First-principles data

At the DFT-r2SCAN level, Fe$_2$B$_3$ (space group P6$_3$/mmc, #194) shows a cell volume per atom of 7.7 Å³/atom.